Simulation summary

TiOBr [Pmmn]; B3LYP (remark: it relaxed far from the starting structure); spin magnetic moment μS on the titanium atom: 0.69 μ_B